Crystal; Symmetry; Case; Theory; Remark; Substitution energy E_sub [eV]
BaTa4O6; P4/mmm; point defect Sr_Ba, on 1 of 4 sublattice sites; r²SCAN+rVV10+SOC; -; 0.3
SrIr5Zn7; C2; point defect Au_Zn (next to 5 Ir, 1 Sr and 4 Zn), on 1 of 14 sublattice sites; r2SCAN; -; 0.6
Heusler TiCu2Al; -; point defect Ni_Al, on 1 of 8 sublattice sites; PBEsol; -; 0.7
TaWMo2Se8; Imm2; point defect Al_Mo, on 1 of 4 sublattice sites; HSE06+D3(BJ); doubtful: it includes the strain energy of another functional's geometry; 3.2
CaAuIn2; Cmcm; point defect Na_Ca, on 1 of 8 sublattice sites; PBEsol; doubtful; 1.1
hcp cobalt; P63/mmc; point defect Li_Co, on 1 of 36 sublattice sites; PBEsol; -; 0.8
HfPdTe4; P-3m1; P substituting for Te (next to 3 Pd), 1 in 16; r²SCAN+SOC; doubtful: it includes the strain energy of another functional's geometry; 0.7
Ti6Al2N; P-3m1; point defect Ge_Al, on 1 of 6 sublattice sites; optB88-vdW; doubtful: it includes the strain energy of another functional's geometry; -0.5
ordered Rb0.5K0.5AuS; Amm2; point defect P_S (6-fold site), on 1 of 8 sublattice sites; MACE-MPA-0+D3(BJ) (machine-learned potential); -; 1.6
AgCuHgSiSe4; I-4; point defect Bi_Hg, on 1 of 4 sublattice sites; HSE06; -; 1.2
Ca2Co3O8; C2/m; Cl substituting for O (site 1 of 3), 1 in 16; r2SCAN; -; 1.7
CaLa2Se4; P2/m; point defect Na_Ca, on 1 of 4 sublattice sites; SevenNet-0 (machine-learned potential); -; 2.0
V2IrCoGe2; Pm; point defect Ru_Ir (site 3 of 4), on 1 of 8 sublattice sites; PET-OMat-S (machine-learned potential); -; 0.8
Sc9ZrAl2; P4/mmm; point defect Ga_Al, on 1 of 4 sublattice sites; PBEsol; -; -0.3
B2 TiRu; -; point defect Cd_Ti, on 1 of 16 sublattice sites; HSE06; doubtful: it includes the strain energy of another functional's geometry; 2.4
Ti3Ru2Cu; P4/mmm; point defect Mn_Cu, on 1 of 4 sublattice sites; HSE06; -; 0.7
Ag3In; C2/m; Cd substituting for In, 1 in 8; r2SCAN; -; -0.1
Ge5Si; P31m; point defect Al_Si, on 1 of 6 sublattice sites; BLYP; doubtful: it includes the strain energy of another functional's geometry; -0.4
δ-Pd2Al3; P-3m1; Y substituting for Pd, 1 in 18; PBEsol; -; 3.6
ThSi2-type yttrium disilicide; I41/amd; point defect Bi_Si, on 1 of 20 sublattice sites; OFR2; doubtful: it includes the strain energy of another functional's geometry; 1.6
LaY3Ga4; P4/mmm; Pb substituting for Ga, 1 in 16; r2SCAN; -; 0.4
B4PAs2Sb; Pmm2; N substituting for P, 1 in 8; r²SCAN+D3(BJ); -; 2.5
Lu2TiSiO7; Cm; point defect N_O (site 3 of 5), on 1 of 21 sublattice sites; HSE06; doubtful: it includes the strain energy of another functional's geometry; 5.3
Rh3CuAl4; Pmmm; point defect Ni_Cu, on 1 of 4 sublattice sites; PET-OMat-S (machine-learned potential); -; -0.8
RuAl2; I4/mmm; Re substituting for Al, 1 in 18; r²SCAN+rVV10; -; 2.4
NbVFe2; P4/mmm; point defect Ti_V, on 1 of 8 sublattice sites; SevenNet-l3i5 (machine-learned potential); doubtful: it relaxed to a cell whose proportions differ from the given one's by over 8%; -0.4
ordered In0.2Al0.8P0.6Sb0.4; R3m; point defect Cd_In, on 1 of 4 sublattice sites; vdW-DF2; -; 0.3
C11b Cr2Al; -; point defect Na_Cr, on 1 of 18 sublattice sites; PET-OMat-S (machine-learned potential); -; 3.7
chalcopyrite silver aluminum selenide; I-42d; point defect Pb_Al, on 1 of 10 sublattice sites; PET-OMat-S+D3(BJ) (machine-learned potential); -; 2.0
stannite copper manganese tin selenide; -; point defect Sb_Sn, on 1 of 4 sublattice sites; AM05; doubtful: it includes the strain energy of another functional's geometry; 0.9
MgTi5Ni6; C2/m; point defect Ag_Ti (site 2 of 3), on 1 of 10 sublattice sites; HSE06; -; 0.4
antiperovskite La3InO; -; point defect Bi_In, on 1 of 8 sublattice sites; r2SCAN; doubtful; -0.4